{"formula": "alpha-quartz silica", "sg": "P3121, #152", "case": "N_O, substituted fraction x = 1/18", "xc": "DFT (PBEsol)", "remark": "doubtful", "maximum local spin moment [μ_B]": 0.510}
{"formula": "TiVS4", "sg": "P2/m, #10", "xc": "LDA (VWN)", "remark": "doubtful", "maximum local spin moment [μ_B]": 0.000}
{"formula": "ferroelectric orthorhombic hafnium oxide", "case": "Va_Hf (q = 0), 24-atom simulation cell", "xc": "AM05", "maximum local spin moment [μ_B]": 0.766}
{"formula": "Hf2GeSiO8", "sg": "I-4m2, #119", "case": "Ta_Ge, substituted fraction x = 1/4", "xc": "DFT (PBEsol)", "remark": "doubtful", "maximum local spin moment [μ_B]": 0.214}
{"formula": "LiMgVO4", "sg": "Cmcm", "case": "neutral V vacancy, 28-atom cell", "xc": "DFT (PBEsol)", "maximum local spin moment [μ_B]": 1.073}
{"formula": "rutile TiO2", "sg": "P42/mnm", "case": "neutral Ti vacancy, 24-atom cell", "xc": "r2SCAN meta-GGA", "remark": "doubtful", "maximum local spin moment [μ_B]": 0.891}
{"formula": "stannite-type copper cobalt tin sulfide", "xc": "WC", "maximum local spin moment [μ_B]": 2.065}
{"formula": "MgCdTe2", "sg": "P-4m2, #115", "case": "Bi_Mg, substituted fraction x = 1/8", "xc": "TPSS", "maximum local spin moment [μ_B]": 0.288}